DFT results

hybrid DFT (HSE06) predicts that a magnesium–strontium defect pair (MgHf–SrHf) in monoclinic HfO$_2$ in P2$_1$/c (remark: Mg_Hf–Sr_Hf(-4) may not be converged; shallow levels aren't counted) has a most negative thermodynamically stable charge state of -4 e. hybrid DFT (HSE06) predicts that a hafnium–vacancy defect pair (HfZr–VZr) in monoclinic O$_2$Zr (remark: Hf_Zr–v_Zr can rearrange into a lower defect; shallow levels aren't counted) has a most negative thermodynamically stable charge state of -4 e.